DFT (r2SCAN) gives cubic Mg<sub>7</sub>Ag intermetallic (space group Fm-3m, #225) an imaginary part of the interband dielectric function at 3 eV of 2.3 and an imaginary part of the interband dielectric function at 5 eV of 0.66.
r2SCAN+rVV10 gives BaAg2SiSe3S (space group Cm) an E<sub>form</sub> of -1.0 eV/atom.
DFT (r2SCAN) gives hexagonal Hf<sub>4</sub>C<sub>2</sub>BiSe (space group P-6m2, #187) an imaginary part of the interband dielectric function at 0.5 eV of 39, an imaginary part of the interband dielectric function at 0.75 eV of 36, an imaginary part of the interband dielectric function at 1 eV of 27, an imaginary part of the interband dielectric function at 1.25 eV of 25, an imaginary part of the interband dielectric function at 1.5 eV of 23 and an imaginary part of the interband dielectric function at 2 eV of 16.
DFT (r2SCAN) predicts that Mg2PdBi (space group Pmma) has a mean Mg Bader volume of 7.2 Å3, a mean Pd Bader volume of 32.6 Å3 and a mean Bi Bader volume of 42.0 Å3.